DFT results

At the r2SCAN+rVV10 level, TaNiS3 [P21/m] shows a plasma frequency of 2.27 eV, a rms Fermi velocity of 2.93 ×10⁵ m/s, a resistivity times mean free path of 29.2 ×10⁻¹⁶ Ω m², a lowest plasma frequency of 1.47 eV, a highest plasma frequency of 3.08 eV and a resistivity times mean free path along best axis of 16.6 ×10⁻¹⁶ Ω m².
At the r²SCAN level, VCoGa [P6_3/mmc, #194] shows a mean Bader charge (V) of 0.86 e, a mean Bader charge (Co) of -0.62 e and a mean Bader charge (Ga) of -0.24 e.
At the r2SCAN+rVV10 level, Tl9AmSe6 [I4/m, #87] shows a net moment of 0.00 μB per atom.
At the HSE06 level, Zn3GaB6PO12 [R3m, #160] shows a computed least direct gap of 5.74 eV and a computed band gap with spin-orbit coupling of 5.74 eV.